Simulation summary

Task: estimate the DFT-r2SCAN result for Sr2HgO2Br2 (C2/m).
Answer: calculated minimum direct band gap 4.13 eV and calculated Eg (with SOC) 3.77 eV